Computed values

crystal & space group & method & remark & result \\
\hline
hexagonal Ba5Cr3O12F & P63 & r²SCAN+U & - & hydrostatic pressure coefficient of the energy gap 0.9 meV/GPa; computed change in band gap per unit volumetric strain -0.06 eV; computed change in the smallest direct energy gap per unit volumetric strain -0.08 eV; normalized volume derivative of the magnetic moment, (V/M)(dM/dV) 0.13; modulus of hydrostatic compression 63.7 GPa \\
CaLaSe2 & I41/amd & r²SCAN+rVV10 & - & Ca–Se nearest-neighbor distance 2.92 Å; La–Se nearest-neighbor distance 3.00 Å \\
orthorhombic V6IrAl & Amm2 & r²SCAN & - & width of the hyperbolic region 0.00 eV; mean ε2 over 800–2500 nm (interband only, no Drude term) 66 \\
orthorhombic YRu2RhB2 & Cmmm & r²SCAN & - & interband imaginary permittivity ε″ at 0.5 eV 25; interband imaginary permittivity ε″ at 0.75 eV 32; interband imaginary permittivity ε″ at 1 eV 44; interband imaginary permittivity ε″ at 1.25 eV 35; interband imaginary permittivity ε″ at 1.5 eV 24; interband imaginary permittivity ε″ at 2 eV 13 \\
orthorhombic SrPt2In5 & Immm & r²SCAN & - & Sr-site V_zz 6.94 ×10²¹ V/m²; quadrupole asymmetry parameter for strontium 0.31; abs(C_Q) for Sr 51.2 MHz; position of the highest-frequency peak in the strontium NQR spectrum 8.47 MHz \\
tetragonal ScMnPd6 & P4/mmm & r²SCAN & - & incompressibility 159 GPa \\
rhombohedral CaHf2Zn9 & R-3m & r²SCAN & - & ħω_p 4.04 eV; square root of the mean-square Fermi velocity 4.85 ×10⁵ m/s; interconnect figure of merit ρλ 15.8 ×10⁻¹⁶ Ω m²; ω_p,min 3.71 eV; maximum plasma frequency 4.19 eV; product of resistivity and electron mean free path along the most favourable axis 14.6 ×10⁻¹⁶ Ω m² \\
rhombohedral Mg2NiWO6 & R3 & r²SCAN+U & - & elastic stiffness constant C15 -4.4 GPa \\
SrUP2S8 & P42/mbc & r²SCAN+rVV10 & - & average volume per atom 24 A^3/atom \\
Ti4TaRu & C2/m & r²SCAN & metallic, and in good metals electrons carry most of the heat & Pugh ratio (K/G) 2.36; longitudinal acoustic velocity 5.48 km s⁻¹; shear sound velocity 2.85 km s⁻¹; mean acoustic wave velocity 3.19 km s⁻¹; Debye temperature (Θ_D) 375 K; κ_ph,min 0.97 W/(m·K) \\
Li4RaN2 & I41/amd & r²SCAN & - & electron effective mass in the ab plane 0.29 m_0; effective electron mass in the c direction 0.23 m_0 \\
tetragonal SrCa4Mg5 & P4/mmm & r²SCAN & - & Sr-site V_zz -1.87 ×10²¹ V/m²; quadrupole asymmetry parameter for strontium 0.00; abs(C_Q) for Sr 13.8 MHz; position of the highest-frequency peak in the strontium NQR spectrum 2.30 MHz \\
Na2HgOBr2 & Cmcm & r²SCAN+rVV10 & - & computed bandgap energy 3.2 eV \\
rhombohedral AcHICl & R3m & r²SCAN shifted to the HSE06 gap with spin–orbit coupling & - & ordinary index n_o at 589 nm (E ⊥ c) 2.10; refractive index for 589 nm light polarised parallel to the c-axis 2.04 \\
SmMo6S8 & R-3 & r²SCAN & - & G 48.6 GPa; modulus of elasticity in tension 124 GPa; Poisson's ratio (μ) 0.28; crystal density 5.91 g/cc; modulus of hydrostatic compression 89.5 GPa; universal anisotropy index A^U 0.89 \\
trigonal CaZrIrO6 & P-31c & r²SCAN & - & effective mass of electrons 5.40 m_0 \\